First-principles data

| Compound | System | Method | Remark | Result |
|---|---|---|---|---|
| CH2CH(CH2)O adsorbed on Rh(211) | - | RPBE//rev-vdW-DF2 | the same calculation in rev-vdW-DF2 missed its lab check | E_f [CH₄(g)/H₂O(g)/H₂(g) reference] 4.33 eV |
| amorphous InGaZnO4 | H atom (neighbours Zn at 1.58 Å (which has 3 O), Zn at 1.74 Å (4 O); nearest O at 2.48 and 2.63 Å) at interstitial H (charge -1; as H on metal; nearest metals Zn at 1.6 Å, Zn at 1.7 Å, Zn at 3.0 Å, Ga at 3.1 Å and Zn at 3.2 Å) | HSE06 on r2SCAN geometries | such values missed their lab check, which had only other elements; a learned potential made the glass; usually not the lowest form at this charge | NQCC C_Q for ²H 0.080 MHz; quadrupolar asymmetry 0.27 |
| rocksalt MgO with 2 Mg replaced by Ba in a supercell of 16 formula units | one special quasirandom structure, stress-free | PBEsol | not checked against measurements; the rock-salt cell is partly reconstructed | energy relative to 0.875 rock-salt MgO + 0.125 rock-salt BaO 377.0 meV per formula unit |
| reaction of the TiO₂ model cluster Ti(OH)₃-OTi(OH)₃ with two molecules of HF in water that breaks the Ti–O bond | 1 M pre-complexed etchant, +3 explicit H2O, new metal-ligand bond forms first | LC-ωPBE-D3(BJ)/SMD//B3LYP-D4 | this method missed its lab check; the metal has fewer neighbors than in many solids, so may react far more easily than its film; the metal may hold too few waters; ωB97M-V's barriers on metals are below measured ones; forms with a further bridge, which can be much lower, were left out | Gibbs free energy barrier at 25 °C (largest rise from the reactants or any preceding minimum) 31.8 kJ mol⁻¹; log10(k_Eyring/s⁻¹) per bond at 25 °C with 1 mol/L pre-associated etchant 7.2 |
| reaction RuH2(PF3)4(g) + Al(CH3)3(g) → RuAl(s) + 4 PF3(g) + 1/2 C2H6(g) + 2 CH4(g) | - | RPBE//rev-vdW-DF2 | this method missed its lab check, putting depositions too far uphill | ΔE_elec of reaction -1.30 eV; reaction free energy at 200 °C with each gas at 1 bar -4.23 eV; reaction free energy at 300 °C with each gas at 1 bar -4.82 eV; reaction free energy at 400 °C with each gas at 1 bar -5.39 eV |
| aqueous cleavage of the Si-O bond of Si(OH)2-O in the ring Si(OH)2O(Si(OH)2O)2 (a cluster model of strained SiO2) by OH⁻ | 3 extra explicit H2O, [etchant] = 1 M, associative pathway | ωB97M-V/SMD//B3LYP-D4 | this method missed its lab check | ΔG(separated reactants → reactant complex) at 25 °C -36.4 kJ mol⁻¹; first transition-state Gibbs energy referenced to infinitely separated reactants (silicon–oxygen bond formation and 2 hydrogen transfers, 25 °C) 20.9 kJ mol⁻¹; G(adduct intermediate) − G(separated reactants) at 25 °C -17.4 kJ mol⁻¹; ΔG of TS2 vs. separated reactants (Si–O cleavage, 25 °C) 8.1 kJ mol⁻¹; relative Gibbs energy of the post-reaction complex (25 °C, separated reactants as zero) -28.4 kJ mol⁻¹ |
| pair of neutral Ge and La atoms in vacuum | classical trajectories on the repulsive branch of the lowest potential curve found, La impinging on stationary Ge, laboratory impact energy | scalar-relativistic r2SCAN | not checked against measurements | S_n at 291 eV 661 eV Å²; S_n at 874 eV 1220 eV Å²; S_n at 2913 eV 2250 eV Å²; S_n at 8738 eV 3550 eV Å² |
| an isolated pair of neutral O and La atoms | lowest electronic state found, relative to the separate atoms | scalar-relativistic ωB97M-V | not checked against measurements | interaction energy at a separation of 0.2 Å 8123.9 eV; interaction energy at a separation of 0.25 Å 4990.1 eV; interaction energy at a separation of 0.3 Å 3294.1 eV; interaction energy at a separation of 0.4 Å 1629.5 eV; interaction energy at a separation of 0.45 Å 1174.9 eV; interaction energy at a separation of 0.5 Å 861.4 eV |